First-principles data

HSEsol predicts that Bi₄Se₅S (#12) has a total magnetic moment per atom of 0.0 μB/atom. DFT (r2SCAN) gives MoZn₄In₈Sn₃P₁₅O (#6) a density of 4.64 g/cm^3, a signed distance to the hull of all other phases (positive above) of 128 meV atom⁻¹ and a cohesive energy per atom of 3.25 eV/atom. DFT (r2SCAN) gives FeCo2B (Pnma) a lowest antisite pair formation energy of 0.19 eV. DFT (r2SCAN) gives the (10-10) surface of CuBe₂AlO₄ (#164) a surface energy of 1.4 J m⁻².